At the DFT (PBE) level, Zr$_{2}$SSe$_{3}$ (space group P-3m1) (remark: doubtful) shows a density of electronic states g(E) within roughly 0.4 eV on either side of the Fermi level of 0.259 states/eV per atom. According to SCAN, Mn$_{2}$NiCuBiSb (space group Pmm2) (superlattice with 1/1 periodicity) has a density of electronic states g(E) within roughly 0.4 eV on either side of the Fermi level of 0.219 states/eV per atom, a spin polarization near the Fermi level of 47.09 % and a largest on-site spin moment of 4.156 Bohr magnetons. At the DFT (r2SCAN) level, SnPbZrRuO$_{6}$ (space group R3m) (superlattice with 1/1 periodicity) shows a density of electronic states g(E) within roughly 0.4 eV on either side of the Fermi level of 0.251 states/eV per atom, a spin polarization near the Fermi level of -96.54 % and a largest on-site spin moment of 1.460 Bohr magnetons. According to DFT (PBEsol), Mg3Sb2As4 (space group P-43m) has a density of electronic states g(E) within roughly 0.4 eV on either side of the Fermi level of 0.265 states/eV per atom. At the rSCAN level, GaNiZn$_{2}$Sb$_{2}$ (space group P-4m2) (superlattice with 1/1 periodicity) shows a density of electronic states g(E) within roughly 0.4 eV on either side of the Fermi level of 0.360 states/eV per atom. According to r²SCAN+rVV10, Pd2SiGe (space group P21/c) (2 + 2 superlattice) has a density of electronic states g(E) within roughly 0.4 eV on either side of the Fermi level of 0.297 states/eV per atom. According to PBE+D3, InGaSbBi (space group R3m) (superlattice with 1/1 periodicity) has a density of electronic states g(E) within roughly 0.4 eV on either side of the Fermi level of 0.123 states/eV per atom. According to DFT (PBE), TiWAl$_{2}$Co$_{2}$ (space group P-4m2) (superlattice with 2/2 periodicity) has a density of electronic states g(E) within roughly 0.4 eV on either side of the Fermi level of 0.970 states/eV per atom, a spin polarization near the Fermi level of -3.38 % and a largest on-site spin moment of 0.312 Bohr magnetons. At the DFT (PBE) level, tetragonal TmFe₂SiGe (space group I4mm, #107) (SL with (m, n) = (1, 1)) (remark: doubtful) shows a density of electronic states g(E) within roughly 0.4 eV on either side of the Fermi level of 1.871 states/eV per atom. At the PBE+D3(BJ) level, Sn$_{4}$S$_{4}$Se$_{3}$Te (space group P3m1) shows a density of electronic states g(E) within roughly 0.4 eV on either side of the Fermi level of 0.156 states/eV per atom. At the revPBE level, Zn$_{2}$C$_{2}$Co$_{3}$Ni$_{3}$ (space group R-3m) (superlattice with 1/1 periodicity) shows a density of electronic states g(E) within roughly 0.4 eV on either side of the Fermi level of 0.764 states/eV per atom. At the DFT (PBEsol) level, Ni2Pd2SiGe3 (space group Pm) (2 + 2 superlattice) shows a density of electronic states g(E) within roughly 0.4 eV on either side of the Fermi level of 0.301 states/eV per atom.